DFT results

When digallium pentatelluride [I4/m] is calculated with r2SCAN+rVV10, the ∂P_a/∂T at constant strain at 300 K is 0.79 MPa/K, the thermal pressure coefficient along the b axis at 300 K is 0.79 MPa/K and the compressive thermal stress along c per unit temperature rise in a fixed cell at 300 K is 0.97 MPa/K.
When p-type carriers in La2(CN2)NCl [Cmmm] is calculated with r2SCAN+SOC, the thermoelectric power at 600 K and a carrier density of 1e+18 cm⁻³ is 659 μV K⁻¹, the thermoelectric power at 600 K and a carrier density of 1e+19 cm⁻³ is 461 μV K⁻¹, the thermoelectric power at 600 K and a carrier density of 1e+20 cm⁻³ is 265 μV K⁻¹ and the thermoelectric power at 600 K and a carrier density of 1e+21 cm⁻³ is 79 μV K⁻¹.